Simulation summary

Within hybrid DFT (HSE06), tetragonal yttrium antimonide (Y2Sb) [P4/nmm, no. 129] is found to have a formation energy of -0.99 eV per atom.

Within DFT (r2SCAN), CaPbSeO6 [P312] is found to have an electron effective mass of 0.41 electron masses.

Within DFT (r2SCAN), cubic copper cobalt phosphide (CuCoP) [F-43m, no. 216] is found to have a calculated band gap of 0.00 eV.

Within DFT-PBEsol, tetragonal In7 P1 Sb6 [I-4m2, no. 119] is found to have a volume of 33.2 Å³ per atom.

monoclinic cesium gold copper arsenide (Cs4AuCuAs2) [C2/m, no. 12] (-0.75% strain applied along the [100] axis) was studied in DFT (r2SCAN), where its lowest optical phonon at the zone centre (negative if imaginary) equals 33.79 cm⁻¹, its mean electronic relative permittivity equals 6.314 and its long-wavelength refractive index (mean over directions) equals 2.513.

Within DFT (LDA), AgSe [C2/m] (remark: doubtful: it relaxed to a cell whose proportions differ from the given one's by over 8%) is found to have a density of states within about 0.4 eV of the Fermi level of 0.481 states/eV per atom.

Within DFT (r2SCAN), cubic magnesium cadmium sulfide (Mg3CdS4) [P-43m, no. 215] (-1.5% strain applied along the [001] axis) is found to have a calculated smallest direct gap of 3.258 eV.

tetragonal intermetallic RuAl [P4/mmm, no. 123] was studied in r²SCAN+SOC, where its density of states within about 0.4 eV of the Fermi level equals 0.731 states/eV per atom.

trigonal barium hafnium zirconium oxide (Ba3HfZr2O9) [P-3m1, no. 164] was studied in DFT (LDA) (remark: doubtful: it includes the strain energy of another functional's geometry), where its formation energy equals -3.75 eV per atom.

Within rVV10+SOC, BaSn2Te3 [P-3m1] is found to have a formation energy of -0.76 eV per atom.

Within SG4, trigonal K6 O2 S1 [P-31m, no. 162] is found to have a volume of 30.5 Å³ per atom.

cubic intermetallic NaSrCdBi [F-43m, no. 216] was studied in hybrid DFT (HSE06), where its formation energy equals -0.52 eV per atom.

Within DFT (r2SCAN), tetragonal Co1 Ni3 O4 Te4 [I4mm, no. 107] is found to have a density of states within about 0.4 eV of the Fermi level of 0.503 states/eV per atom, a spin polarisation near the Fermi level of 17.27 % and a largest spin moment on one atom of 1.256 μB.

Within SevenNet-0 (machine-learned potential), hexagonal scandium nickel germanide (ScNiGe) [P-62m, no. 189] is found to have a volume of 15.6 Å³ per atom.

Within DFT (r2SCAN), tetragonal aluminum telluride (Al2Te5) [I4/m, no. 87] is found to have a mean electronic relative permittivity of 10.29 and a long-wavelength refractive index (mean over directions) of 3.207.

Zr2FeIn [P4/mmm] was studied in mBEEF (remark: doubtful: it relaxed to a cell whose proportions differ from the given one's by over 8%), where its calculated band gap equals 0.00 eV.

rhombohedral Al4 As4 S1 Zn1 [R3m, no. 160] (lattice parameters set to ZnGa4As4S values) was studied in DFT (r2SCAN), where its lowest optical phonon at the zone centre (negative if imaginary) equals 53.27 cm⁻¹.

InGaAsSb [Pmm2] (-3% uniaxial strain along [100]) was studied in MACE-MPA-0+D3(BJ) (machine-learned potential) (remark: without LO-TO splitting), where its highest zone-center phonon equals 240 cm⁻¹.

NaGeCl3 [R3c] (+2.25% biaxial strain in the (0001) plane) was studied in DFT-PBEsol (remark: without LO-TO splitting), where its highest zone-center phonon equals 292 cm⁻¹.

tetragonal intermetallic Mg3Sc2Os [P4/mmm, no. 123] was studied in AM05, where its formation energy equals -0.21 eV per atom.

tetragonal intermetallic ZrAl2Ga [I4/mmm, no. 139] was studied in DFT (LDA), where its formation energy equals -0.53 eV per atom.

Within HSEsol, rhombohedral intermetallic Nb2Mo3 [R-3m, no. 166] (at 6 GPa) is found to have a lowest optical phonon at the zone centre (negative if imaginary) of 218.6 cm⁻¹.

Within HSE12s, monoclinic Cl2 Hg1 O2 Sn1 Sr1 [Cm, no. 8] is found to have a calculated smallest direct gap of 3.608 eV.

tetragonal Mg1 Pb1 Sb4 Si2 [I-4, no. 82] was studied in HSE12s, where its calculated band gap equals 0.00 eV.

Within DFT (r2SCAN), tetragonal scandium aluminum arsenide (ScAl4As5) [I-4, no. 82] is found to have a static dielectric constant of 10.9.

Within hybrid DFT (HSE06), BiInO3 [Pna21] (+1.5% biaxial strain in the (010) plane) is found to have a lowest optical phonon at the zone centre (negative if imaginary) of 23.52 cm⁻¹.

Within rVV10, trigonal Pt1 S1 Se3 Zr1 [P3m1, no. 156] (ε_biax = +2.25% in the (0001) plane) is found to have a calculated band gap of 0.00 eV.

trigonal Hf1 Se2 Te2 W1 [P3m1, no. 156] was studied in SCAN, where its density of states within about 0.2 eV of the Fermi level equals 0.257 states/eV per atom.

α-Sr2VO4 was studied in DFT (r2SCAN), where its density of states within about 0.2 eV of the Fermi level equals 0.289 states/eV per atom, its spin polarisation near the Fermi level equals 97.73 % and its largest spin moment on one atom equals 0.858 μB.

rhombohedral As4 In7 P2 Sb1 [R3m, no. 160] was studied in r²SCAN+D3(BJ), where its formation energy equals -0.32 eV per atom.

Within DFT-PBEsol, orthorhombic Al1 La3 Sn2 Y3 Zn3 [Imm2, no. 44] (lattice parameters set to La3Y3Zn3AlGa2 values) is found to have a density of states within about 0.4 eV of the Fermi level of 0.615 states/eV per atom.

monoclinic intermetallic Cd2GaAl [C2/m, no. 12] was studied in DFT (r2SCAN), where its calculated band gap equals 0.00 eV.